First-principles data

AM05 predicts that Al3P2As (Imm2) (+2% uniaxial strain along [001], other dimensions held) has an energy relative to the unstrained cell of 3.148 meV/atom and a uniaxial stress, positive in tension of 2.361 GPa.
MACE-MPA-0 (machine-learned potential) predicts that BiTe (R-3m) (-0.5% biaxial strain in the (0001) plane) (remark: doubtful: it relaxed to a cell whose proportions differ from the given one's by over 8%) has an energy relative to the unstrained cell of 0.029 meV/atom and a mean in-plane stress, positive in tension of -0.027 GPa.
PBEsol predicts that Sr2HfSnO6 (I4/m) (-1% biaxial strain in the (001) plane) has an energy relative to the unstrained cell of 2.736 meV/atom and a mean in-plane stress, positive in tension of -3.098 GPa.
GFN1-xTB (tight binding) predicts that InAl2As3 (P3m1) (+2.4% uniaxial strain along [0001], other dimensions held) has an energy relative to the unstrained cell of 3.678 meV/atom and a uniaxial stress, positive in tension of 2.116 GPa.
LDA predicts that SiO2 (P6322) (+1.2% biaxial strain in the (10-10) plane) has an energy relative to the unstrained cell of 2.355 meV/atom and a mean in-plane stress, positive in tension of 2.090 GPa.
CHGNet 0.3.0 (machine-learned potential) gives CoRu3Si4 (Pm) (-1.5% uniaxial strain along [100]) an energy relative to the unstrained cell of 0.782 meV/atom and a uniaxial stress, positive in tension of -1.197 GPa.
PET-OMAD-S (machine-learned potential) predicts that fcc Pt (+1.6% biaxial strain in the (001) plane, other dimensions held) has an energy relative to the unstrained cell of 12.10 meV/atom and a mean in-plane stress, positive in tension of 7.843 GPa.
PET-OMat-S (machine-learned potential) predicts that BaYMn2O5 (P4/mmm) (-1.2% uniaxial strain along [001]) (remark: not the ground state) has an energy relative to the unstrained cell of 0.778 meV/atom and a uniaxial stress, positive in tension of -1.618 GPa.
PBE gives BaSrTi2O6 (R3m) (-2.4% biaxial strain in the (0001) plane) an energy relative to the unstrained cell of 15.81 meV/atom and a mean in-plane stress, positive in tension of -8.278 GPa.
PET-OMAD-S (machine-learned potential) predicts that rhombohedral perovskite KNbO3 (-2.4% uniaxial strain along [11-20]) has an energy relative to the unstrained cell of 3.619 meV/atom and a uniaxial stress, positive in tension of -3.883 GPa.
r²SCAN+D3(BJ)-ATM predicts that HfSSe (P3m1) (+3% biaxial strain in the (0001) plane) has an energy relative to the unstrained cell of 20.25 meV/atom and a mean in-plane stress, positive in tension of 4.305 GPa.
MACE-MPA-0 (machine-learned potential) predicts that Mn3SnC (Pm-3m) (+2.4% biaxial strain in the (111) plane) has an energy relative to the unstrained cell of 7.978 meV/atom and a mean in-plane stress, positive in tension of 4.179 GPa.
PBEsol predicts that GeMoO5 (Pmn21) (+3% uniaxial strain along [010]) (remark: doubtful) has an energy relative to the unstrained cell of 12.14 meV/atom.
PET-OMAD-S (machine-learned potential) gives α′-Ag3In (Pm-3m) (+1.6% biaxial strain in the (111) plane, other dimensions held) an energy relative to the unstrained cell of 5.966 meV/atom and a mean in-plane stress, positive in tension of 3.251 GPa.
CHGNet 0.3.0 (machine-learned potential) predicts that TiMo5 (P4/mmm) (-1% uniaxial strain along [100]) has an energy relative to the unstrained cell of 0.713 meV/atom and a uniaxial stress, positive in tension of -1.457 GPa.
PBE gives SrI2 (Pnma) (-0.75% uniaxial strain along [100]) an energy relative to the unstrained cell of 0.147 meV/atom and a uniaxial stress, positive in tension of -0.126 GPa.
PBEsol predicts that W3Mo2N5 (Amm2) (+1.6% biaxial strain in the (100) plane) (remark: doubtful) has an energy relative to the unstrained cell of 10.25 meV/atom.
MACE-MPA-0 (machine-learned potential) gives AgCd2CCl (P4/mmm) (+2.25% shear strain between [100] and [001]) an energy relative to the unstrained cell of 0.432 meV/atom and a shear stress of 0.316 GPa.
PET-OMat-S (machine-learned potential) gives In3GaAl2Sb6 (P3m1) (-1.5% biaxial strain in the (11-20) plane) an energy relative to the unstrained cell of 3.891 meV/atom and a mean in-plane stress, positive in tension of -1.258 GPa.
optB88-vdW predicts that lanarkite-type Pb2MoO5 (+3% uniaxial strain along [100], other dimensions held) has an energy relative to the unstrained cell of 2.835 meV/atom and a uniaxial stress, positive in tension of 1.749 GPa.
MACE-MPA-0+D3(BJ) (machine-learned potential) gives Ca2TiPtO6 (C2/m) (+1% biaxial strain in the (010) plane, other dimensions held) an energy relative to the unstrained cell of 2.931 meV/atom and a mean in-plane stress, positive in tension of 4.050 GPa.
PET-OMat-S (machine-learned potential) gives W2AlN (P63/mmc) (-3% biaxial strain in the (11-20) plane, other dimensions held) an energy relative to the unstrained cell of 43.33 meV/atom and a mean in-plane stress, positive in tension of -19.44 GPa.
PBEsol predicts that In3PAsSb (Cm) (-3.6% biaxial strain in the (001) plane) has an energy relative to the unstrained cell of 21.17 meV/atom and a mean in-plane stress, positive in tension of -3.232 GPa.
SevenNet-l3i5 (machine-learned potential) gives Zn2SnGeO6 (R3) (-0.75% biaxial strain in the (0001) plane) an energy relative to the unstrained cell of 1.415 meV/atom and a mean in-plane stress, positive in tension of -2.806 GPa.
PBEsol predicts that wurtzite MgO (P63mc) (+1.6% uniaxial strain along [0001]) has an energy relative to the unstrained cell of 0.488 meV/atom and a uniaxial stress, positive in tension of 0.944 GPa.
MACE-MPA-0 (machine-learned potential) gives Pt3In5Al (P3m1) (-0.5% uniaxial strain along [0001]) an energy relative to the unstrained cell of 0.137 meV/atom and a uniaxial stress, positive in tension of -0.402 GPa.
MEAM (force field) gives FeCoNi (P3m1) (+1.2% shear strain between [0001] and [1-100]) an energy relative to the unstrained cell of 0.328 meV/atom and a shear stress of 0.767 GPa.
PET-OMat-S (machine-learned potential) predicts that A15 Nb3Sb (+2% biaxial strain in the (111) plane, other dimensions held) has an energy relative to the unstrained cell of 14.74 meV/atom and a mean in-plane stress, positive in tension of 6.017 GPa.
PBE+D3(BJ) gives Hf2SSe3 (P-3m1) (-1% biaxial strain in the (0001) plane) an energy relative to the unstrained cell of 2.328 meV/atom and a mean in-plane stress, positive in tension of -1.545 GPa.
SevenNet-0 (machine-learned potential) predicts that Hg2BrI (I4mm) (+2% biaxial strain in the (110) plane) has an energy relative to the unstrained cell of 2.581 meV/atom and a mean in-plane stress, positive in tension of 0.500 GPa.
PBEsol gives a nanosheet of TiSTe (+2% biaxial strain in its plane) an energy relative to the unstrained cell of 6.006 meV/atom and a mean in-plane stress, positive in tension of 1.325 N/m.
PBEsol gives o-HfO2 (Pca21) (-1.5% biaxial strain in the (001) plane) an energy relative to the unstrained cell of 8.149 meV/atom and a mean in-plane stress, positive in tension of -7.848 GPa.